Relaxed structures from a DFT study of the reaction Ge* + WF6(g) → [1 W in Ge's place, with 2 F adsorbed]* + GeF4(g) at a top Ge atom (originally bonded to 5 O) on bare rutile GeO2(110)

They can include metastable forms and reference structures, such as a clean host or a free molecule. Learned potentials proposed many of the starting structures, and made any amorphous part.

A slab (F2Ge63O128W), relaxed in r2SCAN+rVV10 with the first 96 atoms held:
194
Lattice="13.0533 0 0 -5.9274 10.9367 0 0 0 32.5" pbc="T T F"
O 6.525 0 6
O 9.047 1.367 6
O 11.57 2.734 6
O 1.039 4.101 6
O 3.561 5.469 6
O 6.084 6.836 6
O 8.606 8.203 6
O -1.925 9.57 6
Ge 7.786 0.684 7.066
Ge 10.309 2.051 7.066
Ge -0.222 3.418 7.066
Ge 2.3 4.785 7.066
Ge 4.822 6.152 7.066
Ge 7.345 7.519 7.066
Ge -3.186 8.886 7.066
Ge -0.664 10.253 7.066
O 11.24 0.332 7.162
O 4.332 1.034 7.163
O 0.709 1.699 7.162
O 6.855 2.402 7.163
O 3.231 3.066 7.162
O 9.377 3.769 7.163
O 5.753 4.434 7.162
O -1.154 5.136 7.163
O 8.276 5.801 7.162
O 1.369 6.503 7.163
O -2.255 7.168 7.162
O 3.891 7.87 7.163
O 0.267 8.535 7.162
O 6.414 9.237 7.163
O 2.79 9.902 7.162
O -4.117 10.604 7.163
Ge 13.052 0 7.459
Ge 2.521 1.367 7.459
Ge 5.043 2.734 7.459
Ge 7.566 4.101 7.459
Ge 10.088 5.468 7.459
Ge -0.443 6.835 7.459
Ge 2.079 8.203 7.459
Ge 4.602 9.57 7.459
O 6.525 0 8.44
O 9.047 1.367 8.44
O 11.569 2.734 8.44
O 1.038 4.101 8.44
O 3.561 5.468 8.44
O 6.083 6.835 8.44
O 8.606 8.202 8.44
O -1.925 9.569 8.44
O 13.051 0 9.256
O 2.52 1.367 9.256
O 5.043 2.734 9.256
O 7.565 4.101 9.256
O 10.087 5.468 9.256
O -0.444 6.836 9.256
O 2.079 8.203 9.256
O 4.601 9.57 9.256
Ge 6.524 0 10.282
Ge 9.046 1.367 10.282
Ge 11.569 2.734 10.282
Ge 1.038 4.101 10.282
Ge 3.56 5.468 10.282
Ge 6.083 6.835 10.282
Ge 8.605 8.202 10.282
Ge -1.926 9.569 10.282
O 4.682 0.388 10.39
O 10.889 0.978 10.391
O 7.204 1.756 10.39
O 0.358 2.345 10.391
O 9.727 3.123 10.39
O 2.88 3.713 10.391
O -0.804 4.49 10.39
O 5.403 5.08 10.391
O 1.718 5.857 10.39
O 7.925 6.447 10.391
O 4.241 7.224 10.39
O -2.606 7.814 10.391
O 6.763 8.591 10.39
O -0.083 9.181 10.391
O -3.768 9.958 10.39
O 2.439 10.548 10.391
Ge 1.259 0.683 10.512
Ge 3.781 2.051 10.512
Ge 6.304 3.418 10.512
Ge 8.826 4.785 10.512
Ge -1.705 6.152 10.512
Ge 0.818 7.519 10.512
Ge 3.34 8.886 10.512
Ge 5.862 10.253 10.512
O 13.051 0 11.677
O 2.52 1.367 11.677
O 5.043 2.734 11.677
O 7.565 4.101 11.677
O 10.087 5.468 11.677
O -0.444 6.835 11.677
O 2.079 8.202 11.677
O 4.601 9.569 11.677
O 1.038 4.095 12.243
O 6.086 6.834 12.243
O -1.903 9.577 12.249
O 9.033 1.345 12.26
O 11.573 2.722 12.252
O 3.586 5.484 12.261
O 8.58 8.191 12.254
O 0.602 10.926 12.282
Ge 10.296 2.044 13.396
Ge -0.224 3.418 13.418
Ge 2.311 4.792 13.386
Ge -3.188 8.887 13.365
Ge 7.759 0.669 13.484
O 4.354 0.985 13.542
O 0.669 1.755 13.54
O 6.887 2.347 13.534
O 3.197 3.124 13.533
O 9.413 3.707 13.517
O 5.73 4.469 13.542
O -1.122 5.076 13.522
O 8.264 5.839 13.54
Ge 4.875 6.166 13.484
O 1.39 6.444 13.521
O -2.284 7.216 13.531
Ge 7.307 7.483 13.481
Ge -0.64 10.268 13.487
O -4.089 10.561 13.521
O 11.205 0.377 13.561
Ge 2.518 1.373 13.649
Ge 5.043 2.727 13.617
Ge 7.569 4.095 13.611
Ge -2.959 5.464 13.606
Ge -0.446 6.836 13.649
O 3.928 7.827 13.553
Ge 2.079 8.195 13.613
O 0.244 8.583 13.557
O 6.43 9.187 13.553
Ge 4.607 9.558 13.623
O 2.777 9.95 13.578
Ge -5.925 10.932 13.605
O -4.438 8.238 14.644
O -1.948 9.564 14.646
O 9.063 1.386 14.668
O 11.55 2.734 14.68
O 1.028 4.103 14.663
O 3.527 5.48 14.66
O 6.108 6.793 14.723
O 6.534 0.017 14.77
O 2.493 1.391 15.499
O 5.032 2.717 15.459
O 7.592 4.083 15.467
O -2.93 5.442 15.455
O -0.453 6.81 15.499
O 2.093 8.143 15.455
O -5.905 10.918 15.457
O 4.628 9.548 15.56
Ge 9.058 1.348 16.448
Ge 3.444 5.511 16.433
Ge -4.424 8.313 16.415
Ge -1.897 9.579 16.433
Ge 11.553 2.734 16.473
Ge 1.013 4.08 16.457
O 4.663 0.327 16.704
Ge 6.248 3.361 16.741
Ge 8.89 4.822 16.733
O 5.155 5.01 16.747
O 8.105 6.608 16.719
O -2.625 7.906 16.744
Ge 3.284 8.826 16.719
O -0.124 9.2 16.675
Ge 5.958 10.238 16.727
O 2.493 10.595 16.715
Ge 6.531 0.004 16.806
O 10.864 1.015 16.772
O 7.31 1.78 16.781
O 0.3 2.382 16.76
O 9.727 3.062 16.823
O 2.798 3.772 16.762
O -0.784 4.422 16.782
O 1.678 5.809 16.774
O 4.272 7.146 16.813
O 6.815 8.515 16.804
O -3.721 9.954 16.755
Ge 1.268 0.709 16.879
Ge 3.763 2.024 16.874
Ge -1.7 6.176 16.873
Ge 0.767 7.541 16.881
W 6.237 6.535 17.199
O 7.267 4.645 17.719
O 5.072 2.68 17.901
O 10.092 5.434 17.907
O 2.088 8.23 17.893
F 4.628 9.547 17.938
O 7.1 10.922 17.906
O 2.495 1.395 17.964
O -0.463 6.842 17.964
F 0.616 10.921 18.531
O 6.096 6.828 18.84

A slab (F2Ge63O128W), relaxed in r2SCAN+rVV10 with the first 96 atoms held:
194
Lattice="13.0533 0 0 -5.9274 10.9367 0 0 0 32.5" pbc="T T F"
O 6.525 0 6
O 9.047 1.367 6
O 11.57 2.734 6
O 1.039 4.101 6
O 3.561 5.469 6
O 6.084 6.836 6
O 8.606 8.203 6
O -1.925 9.57 6
Ge 7.786 0.684 7.066
Ge 10.309 2.051 7.066
Ge -0.222 3.418 7.066
Ge 2.3 4.785 7.066
Ge 4.822 6.152 7.066
Ge 7.345 7.519 7.066
Ge -3.186 8.886 7.066
Ge -0.664 10.253 7.066
O 11.24 0.332 7.162
O 4.332 1.034 7.163
O 0.709 1.699 7.162
O 6.855 2.402 7.163
O 3.231 3.066 7.162
O 9.377 3.769 7.163
O 5.753 4.434 7.162
O -1.154 5.136 7.163
O 8.276 5.801 7.162
O 1.369 6.503 7.163
O -2.255 7.168 7.162
O 3.891 7.87 7.163
O 0.267 8.535 7.162
O 6.414 9.237 7.163
O 2.79 9.902 7.162
O -4.117 10.604 7.163
Ge 13.052 0 7.459
Ge 2.521 1.367 7.459
Ge 5.043 2.734 7.459
Ge 7.566 4.101 7.459
Ge 10.088 5.468 7.459
Ge -0.443 6.835 7.459
Ge 2.079 8.203 7.459
Ge 4.602 9.57 7.459
O 6.525 0 8.44
O 9.047 1.367 8.44
O 11.569 2.734 8.44
O 1.038 4.101 8.44
O 3.561 5.468 8.44
O 6.083 6.835 8.44
O 8.606 8.202 8.44
O -1.925 9.569 8.44
O 13.051 0 9.256
O 2.52 1.367 9.256
O 5.043 2.734 9.256
O 7.565 4.101 9.256
O 10.087 5.468 9.256
O -0.444 6.836 9.256
O 2.079 8.203 9.256
O 4.601 9.57 9.256
Ge 6.524 0 10.282
Ge 9.046 1.367 10.282
Ge 11.569 2.734 10.282
Ge 1.038 4.101 10.282
Ge 3.56 5.468 10.282
Ge 6.083 6.835 10.282
Ge 8.605 8.202 10.282
Ge -1.926 9.569 10.282
O 4.682 0.388 10.39
O 10.889 0.978 10.391
O 7.204 1.756 10.39
O 0.358 2.345 10.391
O 9.727 3.123 10.39
O 2.88 3.713 10.391
O -0.804 4.49 10.39
O 5.403 5.08 10.391
O 1.718 5.857 10.39
O 7.925 6.447 10.391
O 4.241 7.224 10.39
O -2.606 7.814 10.391
O 6.763 8.591 10.39
O -0.083 9.181 10.391
O -3.768 9.958 10.39
O 2.439 10.548 10.391
Ge 1.259 0.683 10.512
Ge 3.781 2.051 10.512
Ge 6.304 3.418 10.512
Ge 8.826 4.785 10.512
Ge -1.705 6.152 10.512
Ge 0.818 7.519 10.512
Ge 3.34 8.886 10.512
Ge 5.862 10.253 10.512
O 13.051 0 11.677
O 2.52 1.367 11.677
O 5.043 2.734 11.677
O 7.565 4.101 11.677
O 10.087 5.468 11.677
O -0.444 6.835 11.677
O 2.079 8.202 11.677
O 4.601 9.569 11.677
O 1.059 4.108 12.246
O -1.924 9.564 12.243
O 9.055 1.356 12.253
O -1.477 2.724 12.251
O 3.587 5.485 12.292
O 6.065 6.822 12.254
O 8.577 8.188 12.253
O 0.602 10.925 12.258
Ge 7.787 0.682 13.416
Ge 10.311 2.051 13.416
Ge -0.21 3.425 13.393
Ge -3.201 8.879 13.383
Ge -0.667 10.251 13.42
O 4.362 0.969 13.52
O 0.674 1.749 13.538
O 6.894 2.331 13.514
O 9.416 3.7 13.515
Ge 2.333 4.808 13.452
O -1.126 5.082 13.524
O 8.267 5.832 13.542
O 1.38 6.459 13.534
O -2.289 7.222 13.529
Ge 7.296 7.477 13.46
O 0.237 8.599 13.539
O -4.084 10.554 13.518
O 11.204 0.385 13.559
Ge 2.521 1.368 13.648
Ge 5.043 2.724 13.617
O 3.206 3.11 13.55
Ge 7.571 4.09 13.615
O 5.736 4.455 13.565
Ge -2.96 5.463 13.609
Ge 4.848 6.152 13.558
Ge -0.449 6.84 13.647
O 3.923 7.843 13.572
Ge 2.08 8.194 13.611
O 6.427 9.194 13.554
Ge 4.606 9.565 13.623
O 2.769 9.965 13.558
Ge -5.923 10.932 13.604
O 1.007 4.087 14.641
O -4.437 8.238 14.644
O 6.536 0.014 14.695
O 9.045 1.373 14.683
O 11.551 2.733 14.681
O 3.516 5.489 14.744
O 6.135 6.806 14.72
O -1.922 9.577 14.665
O 2.522 1.34 15.498
O 5.063 2.647 15.456
O 7.618 4.03 15.468
O -2.932 5.44 15.459
O -0.48 6.862 15.495
O 2.067 8.201 15.452
O -5.902 10.925 15.455
O 4.602 9.603 15.557
Ge 1.004 4.079 16.428
Ge -4.414 8.321 16.414
Ge 6.539 0.009 16.491
Ge 9.053 1.344 16.468
Ge 11.55 2.731 16.474
Ge -1.882 9.582 16.459
O 5.243 5.022 16.574
Ge 6.231 3.404 16.733
O 2.769 3.714 16.663
Ge 8.892 4.82 16.748
Ge 3.455 5.479 16.706
O 1.627 5.793 16.651
O 8.12 6.618 16.713
O 4.35 7.197 16.704
Ge 3.326 8.766 16.711
Ge 5.964 10.243 16.726
O 4.73 0.332 16.799
O 10.856 1.012 16.783
O 7.267 1.729 16.847
O 0.296 2.378 16.751
O 9.718 3.052 16.841
O -0.794 4.42 16.767
O -2.611 7.915 16.758
O 6.829 8.539 16.785
O -0.076 9.24 16.77
O -3.703 9.958 16.767
O 2.436 10.59 16.793
Ge 1.275 0.712 16.879
Ge 3.743 2.075 16.873
Ge -1.695 6.176 16.872
Ge 0.802 7.493 16.872
W 6.241 6.552 17.151
O 7.296 4.629 17.723
O 5.051 2.737 17.898
O 10.103 5.437 17.911
O 2.128 8.176 17.885
F 4.627 9.562 17.934
O 7.105 10.931 17.904
O 2.514 1.377 17.963
O -0.458 6.856 17.958
F 3.496 5.471 18.444
O 6.097 6.818 18.796
